At the ωB97X-D3(BJ) level, gaseous MoO2EtCl⁺ (doublet, cation of: chloro(ethyl)dioxomolybdenum) shows a narrowest Cl–Mo–O angle of 112 °, a widest Cl–Mo–O angle of 113 ° and an oxygen–molybdenum–oxygen angle of 107 °.